{"formula": "monoclinic CrVB₂", "sg": "C2/m", "case": "4/4 SL", "xc": "PET-OMat-S (machine-learned potential)", "average volume per atom [Å³/atom]": 8.7}